Computed values

[DFT (r2SCAN)] SnPbSTe [P1̄], neutral S-on-Sn antisite defect, 32-atom supercell, referenced to the pure elements: defect formation energy = 1.36 eV
[hybrid DFT (HSE06)] Ir₉Ti₂Sc [P4/mmm], neutral Ir vacancy defect (site 1 of 4), 48 atoms/cell: density of states within about 0.4 eV of the Fermi energy = 0.626 states/eV per atom
[PBEsol+DMFT] β-AuTi₃ [Pm3̄n], W replacing Au, 25% W substitution: largest paramagnetic-state d-shell local moment at long times = 0.227 μB, largest equal-time local magnetic moment of any d shell = 1.663 μB
[optB88-vdW] GaCuRhTa (110) surface [F4̄3m], slab thickness = 8.6 Å: vacuum work function = 4.93 eV
[PET-OMAD-S (machine-learned potential)] BiZnTi₆ [Pm3̄], In replacing Bi, on 1 of 4 sublattice sites: substitutional energy = 0.10 eV
[r2SCAN+rVV10] Mn2Ge [P63/mmc], Zn substituting for Ge, 1 in 12: density of states within about 0.4 eV of the Fermi energy = 0.591 states/eV per atom, spin polarisation near the Fermi level = -23.40 %, net magnetic moment of the simulation cell (spin only) = 76.81 μB, largest on-site spin moment = 3.429 μB
[hybrid DFT (HSE06)] CuCaO₂ (001) surface [Cmcm], slab thickness = 3.8 Å (remark: doubtful: it includes the strain energy of another functional's geometry): γ_surf = 0.91 J/m²
[DFT (r2SCAN)] RbIO₂F₂ (rubidium difluoroiodate) [Pca2₁], neutral F vacancy defect (3-fold site), 24 atoms/cell: net magnetic moment of the simulation cell (spin only) = 1 μB, largest on-site spin moment = 0.161 μB
[sX-LDA] CsAg3Se2 [C2/m], (100) surface, 22.8 Å film: EA = 3.71 eV
[vdW-DF-C09] orthorhombic copper germanate, Ni replacing Ge, on 1 of 6 sublattice sites (remark: not the ground state): calculated gap between the highest occupied and lowest unoccupied levels = 0.051 eV
[DFT-PBEsol] RhW (100) surface [Pmma], slab thickness = 11.0 Å: vacuum work function = 4.99 eV
[vdW-DF-C09] Y2Se2Te [Immm], P substituting for Te, 1 in 7: net magnetic moment of the simulation cell (spin only) = 1 μB, largest on-site spin moment = 0.664 μB
[DFT (r2SCAN)] low-temperature orthorhombic sodium cyanide (001) surface [Pmmn], slab thickness = 9.7 Å: EA = 2.50 eV
[r2SCAN+SOC] GaPdCaSr (010) surface [Amm2], slab thickness = 10.9 Å (remark: doubtful: it includes the strain energy of another functional's geometry): γ_surf = 0.76 J/m²
[WC] BiHg₆Ag₂SbO₁₂ [R3̄] (remark: doubtful: the gap is so narrow that the bands may be inverted): CBM effective mass = 0.68 m0
[hybrid DFT (HSE06)] SrV₂O₆ (strontium metavanadate) [C2/c], (001) slab, slab thickness = 8.4 Å: calculated electronic band gap = 4.31 eV
[DFT (r2SCAN)] In₂Se (indium(I) selenide) [P6₃/mmc]: length of lattice vector a = 4.178 Å, c-axis lattice parameter = 11.16 Å
[PBEsol+D3(BJ)] CsBeCl3 [C2/m], (110) surface, 20.9 Å film: EA = 1.15 eV
[HISS] Sn₂CaTe₃ (112̄0) surface [P3̄m1], slab thickness = 8.9 Å (remark: doubtful: it includes the strain energy of another functional's geometry): γ_surf = 0.30 J/m²
[OFR2] Ir (iridium): density of states within about 0.4 eV of the Fermi energy = 0.940 states/eV per atom
[rMS-RPBEl] Ga₃RhSr [I4mm], neutral Rh vacancy defect, 25-atom supercell, referenced to the pure elements (remark: doubtful: it includes the strain energy of another functional's geometry): defect formation energy = 1.61 eV
[mTASK] NaK₃P₂O₆F₂ [P3̄m1], neutral Li interstitial, 28 atoms/cell: calculated widest band gap in the vicinity of the Fermi level = 7.490 eV, calculated gap between the highest occupied and lowest unoccupied levels = 0.000 eV
[DFT-PBEsol] Al₂InYN₄ [I4̄], neutral Al vacancy defect (site 1 of 2), 40 atoms/cell: calculated widest band gap in the vicinity of the Fermi level = 1.090 eV, calculated gap between the highest occupied and lowest unoccupied levels = 0.000 eV
[r2SCAN+D3(BJ)+SOC] Bi₂ZnPd₉ [P4/mmm], Cd replacing Pd (site 4 of 4), 5.56% Cd substitution: density of states within about 0.4 eV of the Fermi energy = 0.387 states/eV per atom
[DFT (r2SCAN)] Cr₂W₂CN₃ [P6̄m2], Mo replacing W, 12.5% Mo substitution: density of states within about 0.4 eV of the Fermi energy = 0.555 states/eV per atom
[HLE16] ZnCu₂Br₄ [P4̄2m], Pb replacing Cu, on 1 of 8 sublattice sites: net magnetic moment of the simulation cell (spin only) = 1.004 μB, largest on-site spin moment = 0.357 μB
[SG4] TaRu5Al4 [P4/mmm]: density of states within about 0.4 eV of the Fermi energy = 0.560 states/eV per atom
[DFT-PBEsol] PdTe (palladium monotelluride) [R3m], neutral Te vacancy defect, supercell of 30 atoms, under tellurium-rich conditions: defect formation energy = 2.05 eV
[DFT (LDA)] TaZrTiSe₆, Co replacing Ti in a sheet, on 1 of 4 sublattice sites: vacuum work function = 5.37 eV
[DFT (r2SCAN)] FeGa₃ (iron trigallide) [P4₂/mnm], Sc replacing Ga (2-fold site), on 1 of 24 sublattice sites: length of lattice vector a = 6.295 Å, c-axis lattice parameter = 6.317 Å, mean dopant-site bond length (CN = 2) = 2.555 Å, volumetric strain based on volume per atom = 0.702 %
[PBEsol+D3] LiCd2InTe4 [I-42m]: calculated widest band gap in the vicinity of the Fermi level = 1.246 eV, calculated gap between the highest occupied and lowest unoccupied levels = 1.246 eV
[OFR2] Ag₇Te₃Se [Cm]: density of states within about 0.4 eV of the Fermi energy = 0.357 states/eV per atom